Simulation summary

Compound; Space group; Case; Functional; Remark; Shortest Ga-N bond length at the dislocation core [angstrom]; Largest Ga–N bond distance in the core region [angstrom]; Ga–Ga bond distance in the core [angstrom]; N–N bond distance in the core [angstrom]
hexagonal gallium nitride (GaN); P6_3mc; threading dislocation of pure edge character (Burgers vector a), Burgers vector 1/3⟨11-20⟩, line along [0001], glide plane (1-100), core structure: 5/7 ring, dipole array with cores 17 Å apart; r²SCAN; not checked against measurements; 1.87; 2.10; 2.23; 1.57